Ba2SrLu4O9 (R32, No. 155)
functional: HSE06 hybrid DFT
energy of mixing ΔE_mix (reference states: Ba3Lu4O9 and Sr3Lu4O9, both in space group R32): 13.55 meV per atom